Calculated properties

ε-Cu3Sn (Pmmn), sheared by +1.5% between the [010] and [100] axes | r²SCAN (remark: doubtful: two programs disagree under PBEsol) | longest center-to-vertex distance in the Cu coordination polyhedron 2.961 angstrom
MnPt3O6 (Cmmm) | HISS (remark: not the ground state) | largest on-site spin moment 4.522 Bohr magnetons
Ir2SnGeSe8 (P-1) | LAK (remark: doubtful: it includes the strain energy of another functional's geometry) | heat of formation -0.3 eV atom⁻¹
PdTe2 (P-3m1), -0.75% uniaxial strain along [0001] | LDA | lowest optical phonon frequency at Γ (imaginary shown as negative) 84.77 1/cm